compound & symmetry & system & functional & result & experiment \\
\hline
Pd$_2$PtAu & P4/mmm & - & GGA-PBEsol & mass density 16.48 g/cm³; mean nearest-neighbor separation 2.756 Å; a-axis lattice constant 2.783 Å; cell length c 7.869 Å; mean distance d$_{avg}$ of the 12 nearest atoms from the Pt site 2.759 Å & - \\
CaAg$_3$Ge & P4mm & - & r²SCAN & mass density 6.866 g/cm³; mean nearest-neighbor separation 2.699 Å; a-axis lattice constant 4.254 Å; cell length c 5.831 Å; mean first-shell distance ⟨R⟩ for the Ag site 2.834 Å & - \\
Au$_2$ZnGe & Fm$\bar{3}$m & - & r²SCAN & mass density 12.91 g/cm³; mean nearest-neighbor separation 2.811 Å; a-axis lattice constant 6.493 Å; mean distance d$_{avg}$ of the 8 nearest atoms from the Au site 2.811 Å & - \\
Sc2IrSn & P4/mmm & - & GGA-PBEsol & mass density 8.682 g/cm³; mean nearest-neighbor separation 2.851 Å; a-axis lattice constant 3.113 Å; cell length c 7.911 Å; mean distance d$_{avg}$ of the 8 nearest atoms from the Ir site 2.763 Å & - \\
pretulite (scandium orthophosphate) & - & - & r²SCAN & mass density 3.693 g/cm³; mean nearest-neighbor separation 1.641 Å; a-axis lattice constant 6.591 Å; cell length c 5.793 Å; mean distance d$_{avg}$ of the 8 nearest atoms from the Sc site 2.209 Å & density = 3.7 g/cm³ (tetragonal), a = 6.578, c = 5.79 Å (tetragonal) \\
half-Heusler TiPtGe & F$\bar{4}$3m & (001) biaxial strain, ε = +0.8% & r²SCAN & mass density 9.889 g/cm³; mean nearest-neighbor separation 2.582 Å; minimum first-shell distance around Pt 2.582 Å; longest Pt bond length in the first coordination shell 2.582 Å; strain perpendicular to the (001) plane -0.956 % & - \\
Ga$_4$AlP$_2$Sb$_3$ & R3m & - & r²SCAN & mass density 4.809 g/cm³; mean nearest-neighbor separation 2.479 Å; a-axis lattice constant 4.148 Å; cell length c 50.97 Å; mean distance d$_{avg}$ of the 4 nearest atoms from the Sb site 2.604 Å & - \\
CaYB$_4$ & P6/mmm & - & r²SCAN & mass density 3.896 g/cm³; mean nearest-neighbor separation 2.173 Å; a-axis lattice constant 3.278 Å; cell length c 7.888 Å; mean distance d$_{avg}$ of the 12 nearest atoms from the Y site 2.688 Å & - \\